crystal  space group  case  method  result
yttrium chromium boride YCrB₄  Cmmm, No. 65  -  PET-OMat-S (machine-learned potential)  VRH shear modulus G 200.4 GPa; isotropic Young's modulus in the Voigt–Reuss–Hill (VRH) scheme 454.8 GPa; ν_VRH 0.135; isotropic aggregate V_P 9.527 km/s; polycrystalline shear wave velocity 6.189 km/s; Debye temperature from elastic wave velocities 946.2 K
Mn-Fe-Al compound MnFe₄Al₃  P4/mmm, No. 123  -1% uniaxial deformation along [001]  GGA-PBEsol  maximum atom-resolved spin moment 1.771 μB; σ (uniaxial, tension positive) -2.090 GPa